Calculated properties

rMS-RPBEl run on tetragonal Sc-Rh-In compound ScRhIn5 [P4/mmm], neutral V_Rh, 28-atom host supercell, chemical potentials taken from the elemental phases (remark: doubtful: it includes the strain energy of another functional's geometry) finished: E_f = 1.61 eV
HLE16 run on stannite CuZn2InS4, (100) surface plane, film thickness 5.4 Å finished: workfunction = 6.91 eV
HSE06 run on monoclinic RbHS [P21/m], (010) surface plane, film thickness 5.0 Å finished: VBM depth below vacuum = 5.44 eV
B1WC run on cubic ReSTe [F-43m] finished: theoretical widest gap in the density of states around E_F = 0.820 eV, theoretical E_LUMO − E_HOMO = 0.820 eV
r2SCAN+SOC run on trigonal La-Ir-Sn compound LaIrSn [P31m], As_Sn, substituted fraction x = 1/9 (remark: doubtful: it includes the strain energy of another functional's geometry) finished: substitutional energy = -0.16 eV
r2SCAN+SOC run on monoclinic W-Ag compound W5Ag2 [C2/m], (100) surface plane, film thickness 9.2 Å (remark: doubtful: it includes the strain energy of another functional's geometry) finished: surface energy = 1.56 J m⁻²
HSE06 run on tetragonal Sr-La-In compound SrLa5In4 [P4/mmm], (110) surface plane, film thickness 8.3 Å (remark: doubtful: it includes the strain energy of another functional's geometry) finished: surface energy = 0.73 J m⁻²
PET-OMat-S (machine-learned potential) run on MgLaRu2Ge2 [P4mm], Ag substituting for Ru, 1 in 8 finished: substitutional energy = 1.22 eV
LDA run on MnCo2Ge [Fm-3m], Ni substituting for Mn, 1 in 8 finished: substitutional energy = 0.33 eV
PBEsol run on hexagonal tantalum iron arsenide (TaFeAs) [P-62m] finished: magnetic moment per atom = 0.16 Bohr magnetons per atom
MACE-MPA-0 (machine-learned potential) run on cubic Mo-Rh-Pb compound Mo12Rh3Pb [Fm-3] finished: v_t (polycrystal) = 2.724 km/s, Debye temperature from elastic constants = 361.7 K
LDA run on GaAl2PSb2 [Cm], neutral Sb vacancy, 30-atom cell, from the pure elements (remark: doubtful: it includes the strain energy of another functional's geometry) finished: E_f = 3.21 eV
r2SCAN+SOC run on orthorhombic cesium copper sulfide (CsCuS) [Cmcm], (100) surface plane, film thickness 10.5 Å (remark: doubtful: it includes the strain energy of another functional's geometry) finished: surface energy = 0.27 J m⁻²
MS-B86bl run on orthorhombic strontium tin sulfide (SrSnS2) [Pmn21], (010) surface plane, film thickness 11.8 Å finished: VBM depth below vacuum = 2.56 eV
r²SCAN run on tetragonal ordered AlP0.25As0.5Sb0.25 [I-4] finished: electron effective mass = 0.29 m_0
PBEsol run on orthorhombic SrScAgSSe2 [Cmcm], (110) surface plane, film thickness 11.5 Å finished: VBM depth below vacuum = 4.91 eV